YSc3O6 in #146 (+1.6% uniaxial strain parallel to [0001]) was studied in GGA-PBE, where its mean electron mass equals 1.59 m_e.
Within GGA-PBEsol, a 2D sheet of BiSbSe3 (ε_biax = +4.8% in plane) is found to have a mean distance to the nearest neighbour of 2.866 Å, a height between the outermost atoms of 6.585 Å, a shortest distance from Bi to its first shell of neighbours of 2.892 Å and a longest distance from Bi to its first shell of neighbours of 3.066 Å.
Within GGA-PBE, Fe2CoNi5 in #47 is found to have a net moment of 1.28 μB/atom.
Within CHGNet 0.3.0 (machine-learned potential), CdCuO2 in #123 is found to have a bulk modulus of 137 GPa.
AlPbO2 in #194 was studied in MACE-MPA-0 (machine-learned potential), where its lowest optical phonon at the zone centre (negative if imaginary) equals 33.14 cm⁻¹.
Sc2AlP3 in #187 (at 2.5 GPa) was studied in LDA, where its density of states within about 0.2 eV of the Fermi level equals 0.192 states/eV per atom.
SiGe in #156 was studied in GFN1-xTB (tight binding) (remark: doubtful: the gap is so narrow that the bands may be inverted), where its mean electron mass equals 0.24 m_e.
Ga3PSb2 in #156 (in the unit cell of In3PSb2) was studied in GGA-PBEsol, where its density of states within about 0.2 eV of the Fermi level equals 0.092 states/eV per atom.